First-principles data

Q: What does B2GP-PLYP-D3(BJ)//ωB97X-D3(BJ) give for gaseous SbMe2(OSiMe3) (name: dimethyl(trimethylsiloxo)antimony) (remark: not checked against measurements; the ion is at best metastable)?
A: The adiabatic EA is -0.06 eV and the E(neutral) − E(anion) at the anion's equilibrium geometry is 1.17 eV.